Computed values

Crystal & Space group & Case & Theory & Basal-plane ρλ [10⁻¹⁶ Ω m²] & ρ$_{0λ}$ along c [10⁻¹⁶ Ω m²] \\
\hline
tetragonal PtPdAgGa & P4mm & constrained to the PtPdAgAl lattice & r2SCAN & 12.96 & 9.547 \\